Computed values

At the HSE06 level, a neutral vacancy on the zinc sublattice (VZn) (next to 4 Pd and 4 Zn) in Zn2PdHf (F-43m, no. 216) (32-atom supercell, elemental reference states) (remark: doubtful: it includes the strain energy of another functional's geometry) shows a defect formation enthalpy ΔHf of 2.44 eV. At the r2SCAN level, the (10-11) surface of ScInO (R-3m) (11.8 Å film) shows a mean nearest-neighbor separation of 2.307 Å, a slab thickness between the outermost nuclei of 10.35 Å and a shortest interatomic distance of 2.019 Å.